Computed values

HSE06@PBE predicts that ordered CdS$_{0.5}$Se$_{0.5}$ (Pmc2$_{1}$) has a theoretical band gap of 1.74 eV.